Simulation summary

lone chromium atom on a free-standing one-layer 1T-TiS2 membrane with two S vacancies, one in each face and as near each other as possible, at its deepest site / r2SCAN+rVV10 (remark: the spin state depends on the k-mesh; a lower state that displaces an atom of the sheet isn't counted; a site away from the opening is lower) / m_Hirshfeld(Cr): 4.03 μ_B / M_tot: 5 μ_B